Task: estimate the DFT (PBEsol) result for Pb3Si5 [C222, No. 21].
Answer: electronic DOS in a window of about ±0.2 eV centered on the Fermi energy 0.433 states/eV per atom

Task: estimate the DFT (PBEsol) result for Hf4Ru2BN [P-3m1].
Answer: electronic DOS in a window of about ±0.2 eV centered on the Fermi energy 0.726 states/eV per atom

Task: estimate the DFT-LDA result for W.
Answer: electronic DOS in a window of about ±0.2 eV centered on the Fermi energy 0.473 states/eV per atom, average Fermi velocity 8.419 10⁵ m/s, G_VRH 161.7 GPa, Young's modulus (Voigt–Reuss–Hill average) 418.7 GPa, elastic constant C11 572.5 GPa and elastic constant C12 224.5 GPa
Measurements on it find a shear modulus of 160 GPa (isotropic-solid value), a Young's modulus of 410 GPa (bcc), a C11 of 523 GPa (bcc, single crystal, 298 K) and a C12 of 204.37 GPa (cubic, single crystal, 297 K).

Q: What does DFT (PBEsol) give for a 2D form of VOCl (+1% biaxial strain in its plane)?
A: The electronic DOS in a window of about ±0.2 eV centered on the Fermi energy is 0.776 states/eV per atom, the spin polarization near E_F is 99.83 %, the maximum atom-resolved spin moment is 1.851 μB, the E_strained − E_unstrained is 1.782 meV atom⁻¹ and the average in-plane stress σ_2D (+ tensile, − compressive) is 1.571 N/m.

Task: estimate the r2SCAN+rVV10 result for NbCrS4 [P-6m2, No. 187] (remark: doubtful).
Answer: electronic DOS in a window of about ±0.2 eV centered on the Fermi energy 0.443 states/eV per atom

Task: estimate the DFT (PBEsol) result for HfZr2NbN4 [Cmmm] (+1.5% biaxial strain in the (001) plane).
Answer: electronic DOS in a window of about ±0.2 eV centered on the Fermi energy 0.363 states/eV per atom, E_strained − E_unstrained 8.265 meV atom⁻¹ and average in-plane stress (σ_xx + σ_yy)/2 (tensile > 0) 7.865 GPa

Task: estimate the DFT (PBE) result for Co2Fe2BC [Pm, No. 6] (+3% uniaxial strain along [100]).
Answer: electronic DOS in a window of about ±0.2 eV centered on the Fermi energy 0.834 states/eV per atom, spin polarization near E_F -54.69 % and maximum atom-resolved spin moment 1.744 μB

Task: estimate the DFT (PBE) result for γ-CuTi-type AgTi.
Answer: electronic DOS in a window of about ±0.2 eV centered on the Fermi energy 0.480 states/eV per atom and average Fermi velocity 3.873 10⁵ m/s

Task: estimate the LDA (VWN) result for Co2Zr [Fd-3m, No. 227].
Answer: electronic DOS in a window of about ±0.2 eV centered on the Fermi energy 1.229 states/eV per atom

Q: What does DFT-LDA give for LiTi3Se6 [P-3m1] (+2.4% biaxial strain in the (0001) plane)?
A: The electronic DOS in a window of about ±0.2 eV centered on the Fermi energy is 0.492 states/eV per atom.

Q: What does rSCAN give for InPdLi2 [F-43m, No. 216]?
A: The electronic DOS in a window of about ±0.2 eV centered on the Fermi energy is 0.349 states/eV per atom and the average Fermi velocity is 9.402 10⁵ m/s.

Q: What does DFT (PBEsol) give for a sheet of NbSSe?
A: The electronic DOS in a window of about ±0.2 eV centered on the Fermi energy is 0.671 states/eV per atom.

Q: What does r2SCAN meta-GGA give for a 2D form of TaS2 (-1.6% biaxial strain in its plane)?
A: The electronic DOS in a window of about ±0.2 eV centered on the Fermi energy is 0.710 states/eV per atom, the E_strained − E_unstrained is 9.580 meV atom⁻¹ and the average in-plane stress σ_2D (+ tensile, − compressive) is -2.895 N/m.

Task: estimate the DFT (PBEsol) result for TaNb3C2N2 [Pmm2] (+1.5% biaxial strain in the (001) plane, other dimensions held).
Answer: electronic DOS in a window of about ±0.2 eV centered on the Fermi energy 0.558 states/eV per atom, E_strained − E_unstrained 11.92 meV atom⁻¹ and average in-plane stress (σ_xx + σ_yy)/2 (tensile > 0) 11.50 GPa

Q: What does AM05 give for MoNbAs2 [P-6m2, No. 187] (+2.4% shear strain between [1-100] and [11-20])?
A: The electronic DOS in a window of about ±0.2 eV centered on the Fermi energy is 0.702 states/eV per atom, the E_strained − E_unstrained is 2.033 meV atom⁻¹ and the shear stress is 1.625 GPa.

Q: What does optB88-vdW give for Ru2PbSrO6 [I-42m, No. 121] (+1% biaxial strain in the (110) plane)?
A: The electronic DOS in a window of about ±0.2 eV centered on the Fermi energy is 0.576 states/eV per atom, the spin polarization near E_F is -23.70 % and the maximum atom-resolved spin moment is 0.964 μB.